{"formula": "bare AlN(10-10) surface", "case": "surface Al atom (bonded to 3 N, and to C of the adsorbate; level with the adsorbate-free surface's top heavy atom; one of 2 alike) beside adsorbed Pt(MeCp)Me3 (with a ligand detached from its metal), 1.08 nm⁻² coverage", "xc": "HSE06 ΔSCF on r2SCAN+rVV10 geometries", "remark": "its lab check passed, but had no case like this; partly dissociated, with a bond stretched by over 18%", "Al 2p3/2 binding energy shift relative to the substrate peak [eV]": 0.03}
{"formula": "HfO2(-111) (monoclinic, hydroxylated, terminal OH 2.3/nm², bridging OH 2.3/nm²)", "case": "band of the symmetric Mo-F stretch of F bonded to Mo (one mode per cell) at the reacting site before the step O-MoF5* + H2O → O-MoF4(OH)* + HF (earlier: MoF6 binds at O-H and loses F as HF), cell covering 1.3 square nanometres", "xc": "DFT (PBEsol)", "remark": "such values missed their lab check in r2SCAN+rVV10; other bonds also changed, which the equation doesn't show", "harmonic normal-mode frequency [cm⁻¹]": 686}
{"formula": "the reaction Cu(P(CH3)3)(Cp)* → Cu(Cp)* + P(CH3)3* on Al-terminated θ-CuAl2(001) precovered with 21.9 Cu per nm²", "case": "1.83 nm² cell", "xc": "harmonic transition-state theory on rev-vdW-DF2", "remark": "this method missed its lab check on clean surfaces' barriers; the layer has a lower arrangement that the search missed; the layer is metastable; may be too fast, as any rise to the separated fragments isn't counted", "reactive sticking coefficient at 300 °C (log10)": 0.0}
{"formula": "Si2H6 adsorbed on Si-terminated PtSi(011) (axes b < a < c) precovered with 3.8 CH3 per nm²", "case": "1.58 nm² cell", "xc": "RPBE//rev-vdW-DF2", "remark": "the same calculation in rev-vdW-DF2 missed its lab check on clean surfaces", "energy of adsorption (negative = exothermic) [eV]": 0.25, "change in adsorption energy relative to the clean surface (positive = weaker binding) [eV]": 0.03}
{"formula": "Si-Si oxidation step for Si in HF/H2O2/H2O solution (cluster model: Si(SiH3)2F-SiH3)", "case": "1 mol dm⁻³ preassociated etchant, 3 further water molecules treated explicitly, oxidation in more than one elementary step", "xc": "r2SCAN-D4/SMD//B3LYP-D4", "remark": "this method missed its lab check", "reactant-complex free energy at 25 °C, referenced to the free reactants [kJ/mol]": 23.3, "Gibbs energy of activation for TS1 measured from the separated reactants (Si-O formation and H transfer, 25 °C) [kJ/mol]": 43.4, "free energy of the adduct intermediate relative to the isolated reactants at 25 °C [kJ/mol]": 44.1, "G_rel of TS2 (Si–O formation, Si–Si and O–O scission, 3 × H transfer, 25 °C, zero at isolated reactants) [kJ/mol]": 54.3, "Gibbs free energy change from the separated reactants to the product complex at 25 °C [kJ/mol]": -490.7}
{"formula": "Si–O bond cleavage in Si(OH)2F-OSiH3 (a cluster model of SiO2) by H3PO4 in aqueous solution", "case": "with 4 extra explicit water molecules and 1 M etchant, via an associative route", "xc": "ωB97M-V/SMD//B3LYP-D4", "remark": "this method missed its lab check", "reactant-complex free energy at 25 °C, referenced to the free reactants [kJ/mol]": 15.9, "Gibbs free energy change at 25 °C from the separated reactants to transition state 1 (Si-O bond-forming step) [kJ/mol]": 36.7, "free energy of the adduct intermediate relative to the isolated reactants at 25 °C [kJ/mol]": 24.5, "Gibbs free energy ΔG at 25 °C of the second transition state, in which the Si–O bond breaks and H is transferred, referenced to infinitely separated reactants [kJ/mol]": 63.7, "Gibbs free energy change from the separated reactants to the product complex at 25 °C [kJ/mol]": 39.7}
{"formula": "bare (0001)-oriented β-Si3N4 surface", "case": "C atom (bonded to 3 H and N; one of 4 alike) of intact adsorbed SiMe2(NMe2)2, 0.67 nm⁻² coverage", "xc": "PBEsol ΔSCF on r2SCAN+rVV10 geometries", "remark": "not checked against measurements; the surface is metastable, as it has a lower form; at best metastable, as a reacted form is lower", "change in C 1s binding energy from that of C bonded to one N and 3 H in bis(dimethylamino)dimethylsilane vapour [eV]": 0.16}
{"formula": "hydroxylated (0001) slab of hexagonal La2O3 bearing 10.0 OH per square nanometer of surface", "case": "reaction O-Zr(NEtMe)3* + H2O → O-Zr(NEtMe)2(OH)* + HNEtMe (co-reactant's ligand exchange; following O-H* + Zr(NEtMe)4 → O-Zr(NEtMe)3* + HNEtMe; the grafted Zr is bonded to one O and one OH of the surface), cell cross-section 1.20 nm² parallel to the surface", "xc": "r2SCAN+rVV10", "remark": "the saddle covers only a later part of the step", "ZPE correction to the activation barrier, relative to the adsorbed state [eV]": -0.04, "zero-point vibrational energy (ZPVE) correction to the TS energy, relative to the separated reactants [eV]": 0.07}